r2SCAN+rVV10 run on bare Mo(110) surface, surface Mo atom (bonded to 10 Mo, and to O of the adsorbate; 0.4 Å above the adsorbate-free surface's top heavy atom) beside intact adsorbed MoO2Cl2, coverage 0.89 per nm² (remark: partly dissociated, with a bond stretched by over 18%; at best metastable, as a reacted form is lower) finished: shortest bond length Mo-Mo = 2.72 Å, longest bond length Mo-Mo = 3.35 Å, bond length Mo-O (to the adsorbate) = 1.91 Å